Simulation summary

| compound | case | theory | remark | thermodynamic threshold energy at 0 K [eV] |
|---|---|---|---|---|
| dissociative electron capture by NbO(OH)₂ in the gas phase giving NbO(OH) + OH⁻ | - | PBE0-D3(BJ)//ωB97X-D3(BJ) | not checked against measurements | 3.62 |
| the gas-phase ion-pair formation e⁻ + IrCp(CO)(OH2) → IrCp(CO)⁻ + H2O⁺ + e⁻ | - | r2SCAN-D4//ωB97X-D3(BJ) | not checked against measurements | 11.51 |
| gas-phase dissociative ionization e⁻ + BHEt → BH + C2H5⁺ + 2 e⁻ | - | ωB97M-V//ωB97X-D3(BJ) | not checked against measurements | 11.39 |
| the gas-phase dissociative ionization e⁻ + B(NCO)3 → B(NCO)2⁺ + NCO + 2 e⁻ | - | PBE0-D3(BJ)//ωB97X-D3(BJ) | not checked against measurements | 12.25 |
| gas-phase ion-pair formation e⁻ + Ti(NMe2)2(OH) → Ti(NMe2)2⁺ + OH⁻ + e⁻ | - | B2GP-PLYP-D3(BJ)//ωB97X-D3(BJ) | not checked against measurements | 9.23 |
| the gas-phase dissociative ionization e⁻ + Mo(NCMe) → Mo + MeCN⁺ + 2 e⁻ | NCMe: acetonitrile | r2SCAN-D4//ωB97X-D3(BJ) | not checked against measurements | 12.46 |
| gas-phase dissociative ionization e⁻ + SiEt → Si + C2H5⁺ + 2 e⁻ | - | ωB97M-V//ωB97X-D3(BJ) | not checked against measurements | 10.83 |
| gas-phase dissociative ionization e⁻ + GaMe2(OCH2CF3) → GaMe2 + OCH2CF3⁺ (rearranged) + 2 e⁻ | - | r2SCAN-D4//ωB97X-D3(BJ) | not checked against measurements | 12.05 |
| gas-phase dissociative ionization e⁻ + Hf(NEt2)4 → Hf(NEt2)3 + NEt2⁺ (rearranged) + 2 e⁻ | - | r2SCAN-D4//ωB97X-D3(BJ) | not checked against measurements | 9.04 |
| dissociative electron capture by gaseous SiH₂Br₂ to give SiHBr₂⁻ and atomic hydrogen | - | B2GP-PLYP-D3(BJ)//ωB97X-D3(BJ) | not checked against measurements | 1.23 |
| gas-phase dissociative ionization e⁻ + CF3C≡CF → CF3CC⁺ (rearranged) + F + 2 e⁻ | parent molecule: tetrafluoropropyne | PBE0-D3(BJ)//ωB97X-D3(BJ) | - | 15.71 |
| gas-phase dissociative ionization e⁻ + allyl → CH2=C=CH2 + H⁺ + 2 e⁻ | parent molecule: allyl radical | r2SCAN-D4//ωB97X-D3(BJ) | not checked against measurements | 16.18 |
| gas-phase dissociative electron attachment e⁻ + SiCl(OMe) → SiCl⁻ + OCH3 | - | ωB97M-V//ωB97X-D3(BJ) | not checked against measurements | 3.71 |
| gas-phase dissociative ionization e⁻ + Co(MeCp)(CO) → Co(CO) + MeCp⁺ + 2 e⁻ | - | ωB97M-V//ωB97X-D3(BJ) | not checked against measurements; spin-contaminated; a ground state's spin is unsure | 11.74 |
| the gas-phase dissociative electron attachment e⁻ + SOF3 → SF3⁻ + O | - | B2GP-PLYP-D3(BJ)//ωB97X-D3(BJ) | not checked against measurements | 0.97 |
| EI fragmentation LaH₂(NH₂) + e⁻ → [NH₂]⁺ + LaH₂ + 2e⁻ (gas phase) | - | CCSD(T)//ωB97X-D3(BJ) | not checked against measurements | 15.31 |